Crystal, Space group, Case, Method, Result
Ag5Sn, "C2, #5", -, r²SCAN+SOC, density of states within about 0.2 eV of the Fermi level 0.277 states/eV per atom
AlB2-type yttrium disilicide, -, "+1.6% uniaxial strain along [0001], other dimensions held", MN12-SX, density of states within about 0.2 eV of the Fermi level 0.582 states/eV per atom; mean Fermi velocity 7.064 10⁵ m/s
CuPRu, "F-43m, #216", on the lattice of RuPdP, r²SCAN+SOC, density of states within about 0.2 eV of the Fermi level 0.513 states/eV per atom; mean Fermi velocity 5.962 10⁵ m/s
Ag2Al3Cu, "Cmmm, #65", on the lattice of Ru2CuAl3, PBEsol, density of states within about 0.2 eV of the Fermi level 0.283 states/eV per atom
CNbTi, "Pmmn, #59", -, vdW-DF-cx, density of states within about 0.2 eV of the Fermi level 0.611 states/eV per atom
CoMoNb2, "P4/mmm, #123", "+3.6% uniaxial strain along [001], other dimensions held", HSE06, "density of states within about 0.2 eV of the Fermi level 0.546 states/eV per atom; spin polarisation near the Fermi level 49.14 %; largest spin moment on one atom 1.929 μB; energy relative to the unstrained cell 20.05 meV/atom; uniaxial stress, positive in tension 10.66 GPa"
Ni2PdZn, "P4/mmm, #123", -, HSE03, density of states within about 0.2 eV of the Fermi level 0.275 states/eV per atom; spin polarisation near the Fermi level -36.37 %; largest spin moment on one atom 0.919 μB
BaGeP, "P-6m2, #187", -, WC, density of states within about 0.2 eV of the Fermi level 0.475 states/eV per atom; mean Fermi velocity 6.164 10⁵ m/s
Ga2GeMg, "P4/mmm, #123", -, WC, density of states within about 0.2 eV of the Fermi level 0.418 states/eV per atom
Au5Sc, "P4/mmm, #123", on the lattice of YAu5, r2SCAN, "density of states within about 0.2 eV of the Fermi level 0.368 states/eV per atom; Drude plasma energy (mean over directions) 5.347 eV; Drude plasma energy (in the basal plane) 5.412 eV; Drude plasma energy (along c) 5.213 eV; resistivity times mean free path, ρλ (mean over directions) 13.30 10⁻¹⁶ Ω m²; resistivity times mean free path, ρλ (in the basal plane) 13.58 10⁻¹⁶ Ω m²"
Hf2AlN, Immm, -, LDA, density of states within about 0.2 eV of the Fermi level 0.533 states/eV per atom; mean Fermi velocity 4.232 10⁵ m/s
AgZnSn, F-43m, -, r2SCAN, "density of states within about 0.2 eV of the Fermi level 0.335 states/eV per atom; mean Fermi velocity 11.84 10⁵ m/s; Drude plasma energy (mean over directions) 7.852 eV; resistivity times mean free path, ρλ (mean over directions) 10.03 10⁻¹⁶ Ω m²"
Ir2LaZn2, "I4/mmm, #139", -, WC, density of states within about 0.2 eV of the Fermi level 0.438 states/eV per atom
Ga2Hf, "Cmcm, #63", -, PBEsol, density of states within about 0.2 eV of the Fermi level 0.516 states/eV per atom
Ru3Zn, "P-6m2, #187", -1% biaxial strain in the (10-10) plane, PBEsol, "density of states within about 0.2 eV of the Fermi level 0.581 states/eV per atom; mean Fermi velocity 5.002 10⁵ m/s; energy relative to the unstrained cell 4.522 meV/atom; mean in-plane stress, positive in tension -5.650 GPa"
AuCa2Mg, "P4/mmm, #123", -, LDA, density of states within about 0.2 eV of the Fermi level 0.772 states/eV per atom; mean Fermi velocity 4.852 10⁵ m/s